r2SCAN+U gives O3ScV in Pnma a Neel temperature of 83 K, a mean field temperature of 131 K, a Curie Weiss temperature of 123 K, a magnon bandwidth of 55 meV, a fastest magnon speed of 2.8 km/s and a slowest magnon speed of 0.64 km/s.
r2SCAN+U predicts that SrLaCoO4 in Cmcm has a bulk modulus of 162 GPa.
r²SCAN predicts that NbTa2Zn in P21/m has a field gradient Vzz (Nb) of -4.49 ×10²¹ V/m², a field gradient's asymmetry (Nb) of 0.19, a quadrupole coupling size (Nb) of 34.8 MHz, a highest NQR line (Nb) of 5.77 MHz, a field gradient Vzz (Zn) of -2.40 ×10²¹ V/m² and a field gradient's asymmetry (Zn) of 0.94.
r²SCAN gives BaInPt2Zn in I-4m2 an interband ε2 (0.5 eV) of 25, an interband ε2 (0.75 eV) of 30, an interband ε2 (1 eV) of 33, an interband ε2 (1.25 eV) of 21, an interband ε2 (1.5 eV) of 16 and an interband ε2 (2 eV) of 10.